Simulation summary

| Crystal | Symmetry | System | Theory | Remark | Substitutional energy [eV] |
|---|---|---|---|---|---|
| B₃N₂As | Cm | beryllium-on-boron substitution (Be_B) (3-fold site), 1 in 18 | MACE-MPA-0 (machine-learned potential) | doubtful: it relaxed to a cell whose proportions differ from the given one's by over 8% | -0.02 |
| CoMgGeO₄ | Imma | gallium-on-germanium substitution (Ga_Ge), 1 in 4 | PBEsol | - | -0.29 |
| C14 Os₂Zr | - | scandium-on-zirconium substitution (Sc_Zr), 1 in 12 | PBEsol | - | 0.10 |
| Y₂CO | R3̄m | chlorine-on-oxygen substitution (Cl_O), 1 in 7 | LDA | doubtful: it includes the strain energy of another functional's geometry | 3.28 |